Calculated properties

Within DFT (r2SCAN), Hg$_4$STe$_3$ in C2/m is found to have an atomic volume of 26.6 Å³ per atom. Within DFT (r2SCAN), Na$_2$Rb$_2$SeTe in P4mm is found to have an atomic volume of 34.3 Å³ per atom. Within optB86b-vdW, GaIn$_2$Zr in P4/mmm is found to have an enthalpy of formation of -0.28 eV atom⁻¹. Within r2SCAN+SOC, Pt$_3$W in Pm$\bar{3}$m (on the lattice of WNi3) is found to have a density of states N(E) averaged over approximately E$_F$ ± 0.2 eV of 0.966 states/eV per atom. BaGa$_4$ in I4/mmm was studied in vdW-DF, where its enthalpy of formation equals -0.50 eV atom⁻¹. Co$_2$NbSi$_2$Ta in P$\bar{4}$m2 (+1.5% biaxial strain in the (001) plane) was studied in r2SCAN+rVV10, where its E$_{strain}$ equals 8.092 meV/atom and its ⟨σ$_∥$⟩ (tension positive) equals 5.875 GPa. Bi$_2$Ga$_3$InP$_2$ in Pm was studied in PBEsol+D3(BJ), where its calculated bandgap equals 0.00 eV. Within DFT (r2SCAN), C$_2$SiTi in Pmn2$_1$ is found to have a calculated E$_g$^dir of 1.445 eV.